PET-OMat-S (machine-learned potential) gives cubic IrCo3C (space group Pm-3m) an E_form of 0.27 eV atom⁻¹.

revPBE+D3(BJ) predicts that triclinic ordered Sb2Se0.25S0.25Te2.5 (space group P-1) has an E_form of -0.15 eV atom⁻¹.